Simulation summary

Pd5Ru (space group P-62m, no. 189) by N12 => mean atomic volume 15 Å^3/atom
AlInPSb (space group Pmm2, no. 25), 1.5 GPa by PBEsol => mean atomic volume 26 Å^3/atom
GaInSSe (space group R3m, no. 160), (0001) plane strained biaxially by -1% by r2SCAN+D4 => mean atomic volume 25 Å^3/atom
Hg3Cd2S3Se2 (space group Imm2, no. 44) by HSE12s => mean atomic volume 27 Å^3/atom
Al2TiMo (space group P4/mmm, no. 123) by optB88-vdW => mean atomic volume 16 Å^3/atom
Ga6AuLa (space group P4/mmm, no. 123), (100) plane strained biaxially by -2% by HSE06 => mean atomic volume 19 Å^3/atom
TaTi2W2Mo (space group Amm2) by PET-OMAD-S (machine-learned potential) => mean atomic volume 16 Å^3/atom
CdZnHf10 (space group I4/mmm, no. 139) by r2SCAN+SOC => mean atomic volume 21 Å^3/atom